Calculated properties

W4Ru2CoCu in Amm2 | TM (remark: doubtful: it includes the strain energy of another functional's geometry) | formation energy: 0.15 eV atom⁻¹
Cs6TeSO8F2 in F-43m, under biaxial strain of -1.5% in the (111) plane | HSE06 (remark: doubtful) | m_h* (harmonic average over directions): 3.988 mₑ
Cs3NaS2 in P-4m2 | PBEsol | electron effective mass m*: 0.36 mₑ
Pb4Cd2O4BrCl3 in P1, +1.5% biaxial (010) strain at constant perpendicular cell length | LDA | electron effective mass m*: 0.46 mₑ
Ba2PdTe in R-3m | PBEsol | m_h* (harmonic average over directions): 0.213 mₑ
Ag3TeSe4 in Cmmm, +1% strain applied along the [001] axis | OFR2 (remark: doubtful) | average DOS within approximately ±0.4 eV of the Fermi level: 0.470 states/eV per atom
MgHgSn2O6 in R3 | PBEsol | formation energy: -1.65 eV atom⁻¹
TaMnSe5 in P2_1/m, magnetic moments reversed on every other (010) plane | rVV10 | atomic volume: 22.4 A^3/atom
KAsZr2O6 in Amm2, pressure: 6 GPa | r2SCAN | a: 8.137 Å | b lattice parameter: 5.691 Å | length of lattice vector c: 5.899 Å | density ρ: 4.771 g cm⁻³ | average nearest-neighbor distance: 2.039 Å | average of the 6 shortest interatomic distances from the Zr site: 2.079 Å
TaAs in I41md, +1% uniaxial strain along [100] | r2SCAN | atomic volume: 17.4 A^3/atom
C10H8N2S2 in P2_1/c, pressure: 4.5 GPa | DSH | theoretical E_gap: 4.10 eV
Zr2S3 in C2/m, -0.75% strain applied along the [100] axis | GFN1-xTB (tight binding) | atomic volume: 21.9 A^3/atom
YPo in P6_3/mmc | HSE06 (remark: doubtful) | avg. Fermi velocity v_F: 5.659 10⁵ m/s
Y4InGaN2 in P-6m2 | MACE-MPA-0 (machine-learned potential) | bulk modulus: 78 GPa
CsRbBrI in P4/mmm, -2% strain applied along the [100] axis | AM05 | mean electronic dielectric constant ε_∞: 2.697 | orientationally averaged refractive index in the long-wavelength limit: 1.642
Mg2HgMnTe4 in P3m1 | M08-SO (remark: not the ground state) | net spin moment: 0.62 μB per atom